* ordered YGa0.5Al0.5O3 (space group R3, no. 146): PBEsol density 5.340 g/cm³, mean distance to the nearest neighbour 1.992 Å, lattice constant a 5.282 Å, lattice constant c 14.31 Å, mean distance from the Y site to its 6 nearest neighbours 2.271 Å
* CaSnF4 (space group R-3m): PBEsol density 4.406 g/cm³, mean distance to the nearest neighbour 2.378 Å, lattice constant a 3.973 Å, lattice constant c 19.42 Å, mean distance from the Ca site to its 8 nearest neighbours 2.387 Å
* TaSiC2 (space group P6_3mc, no. 186): r2SCAN density 7.858 g/cm³, mean distance to the nearest neighbour 1.961 Å, lattice constant a 3.218 Å, lattice constant c 10.98 Å, mean distance from the Ta site to its 4 nearest neighbours 2.079 Å
* Eu3FeO (space group Pm-3m), -3% biaxial strain in the (110) plane: PBE density 7.510 g/cm³, mean distance to the nearest neighbour 2.624 Å, shortest distance from Eu to its first shell of neighbours 2.396 Å, longest distance from Eu to its first shell of neighbours 2.470 Å, strain normal to the (110) plane 2.891 %
* HfZr3Se8 (space group P1): PBE density 6.251 g/cm³, mean distance to the nearest neighbour 2.667 Å, lattice constant a 6.469 Å, lattice constant b 6.698 Å, lattice constant c 6.735 Å, mean distance from the Se site to its first shell of neighbours 2.757 Å
* SrIn2 (space group P6/mmm): r2SCAN density 5.654 g/cm³, mean distance to the nearest neighbour 3.108 Å, lattice constant a 4.953 Å, lattice constant c 4.386 Å, mean distance from the In site to its 3 nearest neighbours 2.860 Å
* CoSi (space group Pmmn): PBEsol density 6.639 g/cm³, mean distance to the nearest neighbour 2.322 Å, lattice constant a 2.707 Å, lattice constant b 3.391 Å, lattice constant c 4.742 Å, shortest distance from Co to another atom 2.322 Å; vs experiment: CoSi (cubic, P213): density = 6.6 g/cm³
* Ga2InN3 (space group C2/m, no. 12): PBEsol density 7.740 g/cm³, mean distance to the nearest neighbour 2.123 Å, lattice constant a 16.05 Å, lattice constant b 3.080 Å, lattice constant c 5.449 Å, β of the conventional cell 109.3 °
* SnSi2 (space group Fm-3m, no. 225): PBE density 4.121 g/cm³, mean distance to the nearest neighbour 2.839 Å, lattice constant a 6.556 Å, shortest distance from Sn to another atom 2.839 Å
* ordered In0.375Ga0.625Sb (space group P3m1, no. 156): PBE density 5.326 g/cm³, mean distance to the nearest neighbour 2.739 Å, lattice constant a 4.501 Å, lattice constant c 29.62 Å, mean distance from the Sb site to its 4 nearest neighbours 2.765 Å
* CoNiSi4 (space group R-3m, no. 166): PBEsol density 5.035 g/cm³, mean distance to the nearest neighbour 2.290 Å, lattice constant a 3.768 Å, lattice constant c 18.50 Å, mean distance from the Co site to its 8 nearest neighbours 2.292 Å
* YPdAlO4 (space group I4mm, no. 107): PBE density 5.311 g/cm³, mean distance to the nearest neighbour 2.013 Å, lattice constant a 3.857 Å, lattice constant c 12.03 Å, mean distance from the Al site to its 4 nearest neighbours 1.941 Å
* PdNi (space group R-3m, no. 166), CuPt-type starting geometry: PBE density 10.28 g/cm³, mean distance to the nearest neighbour 2.629 Å, lattice constant a 2.697 Å, lattice constant c 12.71 Å, shortest distance from Pd to another atom 2.629 Å
* Sr6SnPbO2 (space group P4/mmm), P4/mmm order with 33% unlike pairs: PBE density 5.266 g/cm³, mean distance to the nearest neighbour 2.805 Å
* ZrSiC2 (space group P6_3mc, no. 186): PBEsol density 4.531 g/cm³, mean distance to the nearest neighbour 1.971 Å, lattice constant a 3.286 Å, lattice constant c 11.23 Å, mean distance from the Zr site to its 4 nearest neighbours 2.143 Å
* LaBa2TaO6 (space group C2/m, no. 12): PBEsol density 7.173 g/cm³, mean distance to the nearest neighbour 2.178 Å, lattice constant a 10.49 Å, lattice constant b 6.063 Å, lattice constant c 6.148 Å, β of the conventional cell 125.1 °
* ZnSnS2 (space group R3m, no. 160): rev-vdW-DF2 density 4.158 g/cm³, mean distance to the nearest neighbour 2.438 Å, lattice constant a 3.838 Å, lattice constant c 23.31 Å, mean distance from the Zn site to its 3 nearest neighbours 2.261 Å
* Ga4Al3As7 (space group R3m, no. 160), R3m-ordered, unlike-pair fraction 29%: PBEsol density 4.601 g/cm³, mean distance to the nearest neighbour 2.454 Å, lattice constant a 4.011 Å, lattice constant c 68.72 Å
* KAlHf2S5O (space group Amm2, no. 38): PBE density 4.342 g/cm³, mean distance to the nearest neighbour 2.307 Å, lattice constant a 4.938 Å, lattice constant b 9.089 Å, lattice constant c 10.21 Å, mean distance from the K site to its 10 nearest neighbours 3.395 Å
* Na2FBr (space group P4/mmm, no. 123): PBEsol density 2.922 g/cm³, mean distance to the nearest neighbour 2.721 Å, lattice constant a 3.890 Å, lattice constant c 5.442 Å, mean distance from the Na site to its 6 nearest neighbours 2.741 Å
* ZrGeH3 (space group Cmcm, no. 63): PBE density 5.342 g/cm³, mean distance to the nearest neighbour 1.899 Å, lattice constant a 3.605 Å, lattice constant b 10.38 Å, lattice constant c 5.544 Å, mean distance from the Ge site to its 2 nearest neighbours 1.825 Å
* CdSnS2 (space group P4/nmm, no. 129): rev-vdW-DF2 density 5.073 g/cm³, mean distance to the nearest neighbour 2.649 Å, lattice constant a 4.970 Å, lattice constant c 7.824 Å, mean distance from the S site to its 4 nearest neighbours 2.693 Å
* ordered Ga0.5In0.25Al0.25As (space group P3m1, no. 156): PBEsol density 4.999 g/cm³, mean distance to the nearest neighbour 2.479 Å, lattice constant a 4.071 Å, lattice constant c 13.44 Å, mean distance from the As site to its 4 nearest neighbours 2.504 Å
* ordered Hf0.5Ti0.5O2 (space group P4/mmm, no. 123): PBEsol density 8.144 g/cm³, mean distance to the nearest neighbour 2.112 Å, lattice constant a 3.472 Å, lattice constant c 4.910 Å, mean distance from the Ti site to its 8 nearest neighbours 2.105 Å; vs experiment: Hf0.5Ti0.5O2 (Pbcn): density = 7.21 g/cm³